DFT results

Barium substituting for potassium (Ba_K) in trigonal K3B2Nb3O12 (space group P31m) (sublattice concentration 1/6) was studied in DFT (r2SCAN), where its ⟨d⟩ from the doped site to its 17 NNs equals 3.046 angstrom and its relative change in volume per atom equals -0.145 %.